DFT results

formula, symmetry, method, bulk elastic modulus [GPa]
tetragonal CoPd₈, No. 139, r2SCAN meta-GGA, 182